DFT (PBEsol) run on tetragonal Sn2HgBi2 (100) surface (space group P4/mbm, No. 127), 8.6 Å film (remark: doubtful) finished: density of states N(E) averaged over approximately EF ± 0.2 eV = 0.475 states/eV per atom
r2SCAN meta-GGA run on monoclinic HfTaSSe3 (space group Pm, No. 6) finished: density of states N(E) averaged over approximately EF ± 0.2 eV = 0.341 states/eV per atom
HSE06 hybrid DFT run on Pd4AgSn, (100) film, about 8 Å thick (on the ordered crystal's own axes), with Au for the outermost Pd (remark: doubtful) finished: density of states N(E) averaged over approximately EF ± 0.2 eV = 0.270 states/eV per atom
HSE06 hybrid DFT run on MgRuGa (space group I4mm), (110) surface, 6.7 Å film finished: density of states N(E) averaged over approximately EF ± 0.2 eV = 0.383 states/eV per atom
BLYP run on Mg6Ir2Rh, (0001)-cut slab, about 8 Å thick (on the ordered crystal's own axes), with Hg for the outermost Mg finished: density of states N(E) averaged over approximately EF ± 0.2 eV = 0.449 states/eV per atom
vdW-DF-cx run on La4Sc, (110) film, about 8 Å thick ({100} on the underlying cubic axes), with Lu for the outermost La finished: density of states N(E) averaged over approximately EF ± 0.2 eV = 2.210 states/eV per atom
r2SCAN meta-GGA run on monoclinic La3Au2As4 (010) surface (space group C2/m, No. 12), 8.4 Å film finished: density of states N(E) averaged over approximately EF ± 0.2 eV = 0.297 states/eV per atom
r2SCAN meta-GGA run on Ti3In (space group Pmmn), (001) surface, 10.5 Å film finished: density of states N(E) averaged over approximately EF ± 0.2 eV = 1.021 states/eV per atom
DFT (PBEsol) run on tetragonal SrY4In5 (110) surface (space group P4/mmm, No. 123), 8.0 Å film finished: density of states N(E) averaged over approximately EF ± 0.2 eV = 0.939 states/eV per atom
v2-sregTM run on YAgSi (space group Pnma), (001) surface, 11.9 Å film finished: density of states N(E) averaged over approximately EF ± 0.2 eV = 0.386 states/eV per atom
HSE06 hybrid DFT run on tetragonal CePtSi (100) surface (space group I4_1md, No. 109), 6.1 Å film finished: density of states N(E) averaged over approximately EF ± 0.2 eV = 0.675 states/eV per atom
HSE06 hybrid DFT run on orthorhombic VNb2TaO8 (010) surface (space group Imm2, No. 44), 10.2 Å film (remark: not the ground state) finished: density of states N(E) averaged over approximately EF ± 0.2 eV = 0.084 states/eV per atom, spin polarisation near the Fermi level = -99.69 %, largest local magnetic moment (spin contribution) = 2.249 Bohr magnetons
DFT (PBEsol) run on monoclinic Ta5Pt (100) surface (space group C2/m, No. 12), 4.8 Å film (remark: doubtful) finished: density of states N(E) averaged over approximately EF ± 0.2 eV = 1.343 states/eV per atom
HSE06 hybrid DFT run on AgZnTe2, (110)-cut slab, about 9 Å thick finished: density of states N(E) averaged over approximately EF ± 0.2 eV = 0.382 states/eV per atom
r2SCAN meta-GGA run on tetragonal Sc5Ni4Zn (110) surface (space group P4/mmm, No. 123), 6.7 Å film (remark: doubtful) finished: density of states N(E) averaged over approximately EF ± 0.2 eV = 0.746 states/eV per atom
DFT (PBEsol) run on Ca3Pd2Sn3 (space group C2/m), (010) surface, 6.9 Å film finished: density of states N(E) averaged over approximately EF ± 0.2 eV = 0.565 states/eV per atom